First-principles data

We ran r2SCAN on an O atom (bonded to 1 In, 1 Ga and 1 Zn at 1.82 to 2.05 Å) in non-crystalline In–Ga–Zn oxide with [In]:[Ga]:[Zn] = 2:1:3 (defect-free, quenched sample 1) (remark: such values missed their lab check; a learned potential made the glass) and found that its quadrupole coupling C_Q of ¹⁷O is 4.64 MHz and its field-gradient asymmetry η is 0.36.
We ran r2SCAN on an O atom (bonded to 2 In, 1 Ga and 1 Zn; 3.69 Å from the defect) at an O vacancy (charge 0; the missing O was bonded to 2 In and 1 Ga; nearest metals In at 1.4 Å, Ga at 1.7 Å, In at 2.2 Å, Ga at 3.7 Å and Ga at 3.7 Å) in amorphous-phase InGaZnO4 (remark: such values missed their lab check; a learned potential made the glass) and found that its quadrupole coupling C_Q of ¹⁷O is 2.87 MHz and its field-gradient asymmetry η is 0.72.
We ran HSE06 on r²SCAN geometries on an O atom (bonded to 5 In at 2.22 to 2.62 Å) in amorphous In-Zn-O with In:Zn = 2:1 (defect-free, quenched sample 1) (remark: such values missed their lab check; a learned potential made the glass) and found that its quadrupole coupling C_Q of ¹⁷O is -1.06 MHz.
When an O atom (bonded to 2 In and 1 Ga at 1.81 to 2.12 Å) in non-crystalline In–Ga–Zn oxide with [In]:[Ga]:[Zn] = 2:2:1 (defect-free, quenched sample 1) is calculated with r²SCAN with semicore states (remark: such values missed their lab check; a learned potential made the glass), the quadrupole coupling C_Q of ¹⁷O is 6.56 MHz.
When an O atom (bonded to 1 In and 2 Ga; 2.75 Å from the defect) at an O vacancy (charge +2; the missing O was bonded to 1 In and 2 Ga; nearest metals Ga at 2.1 Å, Ga at 2.3 Å, Ga at 2.5 Å, In at 2.9 Å and Ga at 2.9 Å) in non-crystalline In–Ga–Zn oxide with [In]:[Ga]:[Zn] = 1:4:1 is calculated with HSE06 on r²SCAN geometries (remark: such values missed their lab check; a learned potential made the glass), the quadrupole coupling C_Q of ¹⁷O is 6.42 MHz.
When an O atom (bonded to 2 In and 1 Ga; to 2 In, 1 Ga and 1 Zn without the defect; 2.49 Å from the defect) at an O vacancy (charge +2; the missing O was bonded to 3 In and 1 Ga; nearest metals Ga at 1.6 Å, In at 2.1 Å, In at 2.5 Å, In at 2.8 Å and In at 3.3 Å) in non-crystalline In–Ga–Zn oxide with [In]:[Ga]:[Zn] = 4:1:1 is calculated with HSE06 on r²SCAN geometries (remark: such values missed their lab check; a learned potential made the glass), the quadrupole coupling C_Q of ¹⁷O is 6.02 MHz.
When an O atom (bonded to 1 In and 2 Ga; 2.58 Å from the defect) at interstitial H (charge -1; as a hydroxyl; nearest metals Ga at 2.5 Å, In at 2.6 Å, Ga at 2.8 Å, In at 3.2 Å and In at 3.3 Å) in amorphous In-Ga-O with In:Ga = 1:1 is calculated with LAK on r²SCAN geometries (remark: such values missed their lab check; a learned potential made the glass; metals trap two of the electrons, and in HSE06 such forms are almost never as stable as charge +1), the quadrupole coupling C_Q of ¹⁷O is 5.76 MHz.
We ran r2SCAN on an O atom (bonded to 3 In and 1 Zn; 2.86 Å from the defect) at interstitial H (charge -1; as H on metal; nearest metals Zn at 1.8 Å, In at 1.8 Å, Zn at 3.0 Å, Ga at 3.0 Å and In at 3.0 Å) in non-crystalline In–Ga–Zn oxide with [In]:[Ga]:[Zn] = 2:1:2 (remark: such values missed their lab check; a learned potential made the glass; usually not the lowest form at this charge; includes a lasting rearrangement of the glass) and found that its quadrupole coupling C_Q of ¹⁷O is 1.10 MHz and its field-gradient asymmetry η is 0.38.
When an O atom (bonded to 1 In and 2 Ga at 1.85 to 2.20 Å) in amorphous In-Ga oxide (In:Ga = 3:1) (defect-free, quenched sample 3) is calculated with HSE06 on r²SCAN geometries (remark: such values missed their lab check; a learned potential made the glass), the quadrupole coupling C_Q of ¹⁷O is 4.57 MHz.
When an O atom (bonded to 4 Zn; 2.54 Å from the defect) at an O vacancy holding one H (charge -1; as H on metal; the missing O was bonded to 4 Zn; nearest metals Zn at 1.3 Å, Zn at 1.7 Å, Zn at 1.7 Å, Zn at 2.8 Å and In at 3.3 Å) in amorphous In-Zn-O with In:Zn = 1:3 is calculated with r2SCAN (remark: such values missed their lab check; a learned potential made the glass; it may ionize in a larger cell; metals trap two of the electrons, and in HSE06 such forms are almost never as stable as charge +1; includes a lasting rearrangement of the glass), the quadrupole coupling C_Q of ¹⁷O is -1.74 MHz and the field-gradient asymmetry η is 0.49.
When an O atom (bonded to 2 In and 2 Zn at 1.97 to 2.09 Å) in amorphous In-Zn-O with In:Zn = 1:1 (defect-free, quenched sample 2) is calculated with LAK on r²SCAN geometries (remark: such values missed their lab check; a learned potential made the glass), the quadrupole coupling C_Q of ¹⁷O is -1.17 MHz.
We ran LAK on r²SCAN geometries on an O atom (bonded to 1 In, 1 Ga and 1 Zn; 3.02 Å from the defect) at interstitial H (charge -1; as H on metal; nearest metals Zn at 1.6 Å, Zn at 2.0 Å, Zn at 2.5 Å, Zn at 2.7 Å and Zn at 3.1 Å) in non-crystalline In–Ga–Zn oxide with [In]:[Ga]:[Zn] = 1:1:4 (remark: such values missed their lab check; a learned potential made the glass; usually not the lowest form at this charge) and found that its quadrupole coupling C_Q of ¹⁷O is 4.63 MHz.
When an O atom (bonded to 1 In and 3 Zn; 3.34 Å from the defect) at interstitial H (charge -1; as H on metal; nearest metals Zn at 1.7 Å, In at 1.8 Å, Ga at 2.8 Å, In at 3.2 Å and Zn at 3.2 Å) in non-crystalline In–Ga–Zn oxide with [In]:[Ga]:[Zn] = 1:3:2 is calculated with HSE06 on r²SCAN geometries (remark: such values missed their lab check; a learned potential made the glass; the structure isn't a minimum in HSE06; usually not the lowest form at this charge), the quadrupole coupling C_Q of ¹⁷O is 1.87 MHz.
We ran LAK on r²SCAN geometries on an O atom (bonded to 2 Ga and 1 Zn; 2.62 Å from the defect) at an O vacancy (charge 0; the missing O was bonded to 2 In and 1 Ga; nearest metals Ga at 1.4 Å, In at 1.8 Å, In at 2.3 Å, Zn at 2.7 Å and Zn at 3.4 Å) in non-crystalline In–Ga–Zn oxide with [In]:[Ga]:[Zn] = 4:2:3 (remark: such values missed their lab check; a learned potential made the glass) and found that its quadrupole coupling C_Q of ¹⁷O is 2.85 MHz.
When an O atom (bonded to 3 In and 1 Ga; 3.97 Å from the defect) at interstitial H (charge +1; as a hydroxyl; nearest metals Zn at 2.4 Å, Ga at 2.5 Å, In at 2.6 Å, In at 2.9 Å and Ga at 3.0 Å) in non-crystalline In–Ga–Zn oxide with [In]:[Ga]:[Zn] = 3:2:1 is calculated with r2SCAN (remark: such values missed their lab check; a learned potential made the glass), the quadrupole coupling C_Q of ¹⁷O is -1.68 MHz and the field-gradient asymmetry η is 0.79.
When an O atom (bonded to 3 In at 2.04 to 2.36 Å) in non-crystalline In–Ga–Zn oxide with [In]:[Ga]:[Zn] = 3:1:2 (defect-free, quenched sample 2) is calculated with HSE06 on r²SCAN geometries (remark: such values missed their lab check; a learned potential made the glass), the quadrupole coupling C_Q of ¹⁷O is 5.40 MHz.
When an O atom (bonded to 3 Ga; 3.08 Å from the defect) at an O vacancy (charge +2; the missing O was bonded to 3 Ga; nearest metals Ga at 2.1 Å, Ga at 2.6 Å, Ga at 2.7 Å, Ga at 3.1 Å and Ga at 3.4 Å) in amorphous In-Ga-O with In:Ga = 1:5 is calculated with r2SCAN (remark: such values missed their lab check; a learned potential made the glass; includes a lasting rearrangement of the glass), the quadrupole coupling C_Q of ¹⁷O is 3.51 MHz and the field-gradient asymmetry η is 0.83.
When an O atom (bonded to 1 Ga and 2 Zn; 2.88 Å from the defect) at an O vacancy holding one H (charge +1; as H on metal; the missing O was bonded to 1 In and 2 Zn; nearest metals Zn at 1.9 Å, In at 2.1 Å, Zn at 2.4 Å, Zn at 3.0 Å and Zn at 3.0 Å) in non-crystalline In–Ga–Zn oxide with [In]:[Ga]:[Zn] = 1:3:6 is calculated with HSE06 on r²SCAN geometries (remark: such values missed their lab check; a learned potential made the glass; the sign means little, as η is near 1), the quadrupole coupling C_Q of ¹⁷O is 2.10 MHz.
We ran HSE06 on r²SCAN geometries on an O atom (neighbours Ga at 1.80 Å (which has 4 O), Zn at 1.96 Å (4 O), In at 2.12 Å (6 O); 3.21 Å from the defect) at interstitial H (charge -1; as H on metal; nearest metals Zn at 1.6 Å, In at 1.8 Å, In at 3.2 Å, In at 3.4 Å and Ga at 3.5 Å) in non-crystalline In–Ga–Zn oxide with [In]:[Ga]:[Zn] = 2:1:1 (remark: such values missed their lab check; a learned potential made the glass; usually not the lowest form at this charge; includes a lasting rearrangement of the glass) and found that its quadrupole coupling C_Q of ¹⁷O is 4.85 MHz and its field-gradient asymmetry η is 0.74.
We ran r2SCAN on an O atom (bonded to 3 Ga; 2.71 Å from the defect) at an O vacancy holding two H (charge 0; as two H on metals; the missing O was bonded to 3 Ga; nearest metals Ga at 1.6 Å, Ga at 1.8 Å, Ga at 2.7 Å, Ga at 2.8 Å and Ga at 3.4 Å) in amorphous-phase Ga2O3 (remark: such values missed their lab check; a learned potential made the glass) and found that its quadrupole coupling C_Q of ¹⁷O is 5.07 MHz and its field-gradient asymmetry η is 0.17.
When an O atom (bonded to 3 Zn; 3.23 Å from the defect) at an O vacancy (charge 0; the missing O was bonded to 1 Ga and 2 Zn; nearest metals Ga at 1.5 Å, Zn at 1.6 Å, Zn at 2.0 Å, Ga at 3.1 Å and Zn at 3.6 Å) in amorphous Ga-Zn oxide (Ga:Zn = 1:2) is calculated with LAK on r²SCAN geometries (remark: such values missed their lab check; a learned potential made the glass), the quadrupole coupling C_Q of ¹⁷O is 3.43 MHz.
When an O atom (bonded to 2 In and 1 Ga; 2.72 Å from the defect) at an O vacancy (charge +2; the missing O was bonded to 1 In and 2 Ga; nearest metals Ga at 2.1 Å, In at 2.4 Å, Ga at 2.5 Å, Ga at 3.2 Å and Ga at 3.4 Å) in non-crystalline In–Ga–Zn oxide with [In]:[Ga]:[Zn] = 1:2:1 is calculated with LAK on r²SCAN geometries (remark: such values missed their lab check; a learned potential made the glass), the quadrupole coupling C_Q of ¹⁷O is 5.34 MHz.
When an O atom (bonded to 1 Ga and 2 Zn; 3.69 Å from the defect) at interstitial H (charge +1; as a hydroxyl; nearest metals Zn at 2.4 Å, In at 2.5 Å, In at 2.8 Å, In at 3.0 Å and In at 3.1 Å) in non-crystalline In–Ga–Zn oxide with [In]:[Ga]:[Zn] = 5:1:3 is calculated with r2SCAN (remark: such values missed their lab check; a learned potential made the glass), the quadrupole coupling C_Q of ¹⁷O is 4.88 MHz and the field-gradient asymmetry η is 0.53.
We ran HSE06 on r²SCAN geometries on an O atom (bonded to 1 In and 3 Zn; 4.00 Å from the defect) at interstitial H (charge -1; as a hydroxyl; nearest metals Zn at 2.3 Å, Zn at 2.6 Å, Zn at 2.6 Å, Zn at 2.6 Å and Zn at 2.7 Å) in amorphous In-Zn-O with In:Zn = 1:2 (remark: such values missed their lab check; a learned potential made the glass; it may ionize in a larger cell; metals trap two of the electrons, and in HSE06 such forms are almost never as stable as charge +1) and found that its quadrupole coupling C_Q of ¹⁷O is -1.57 MHz.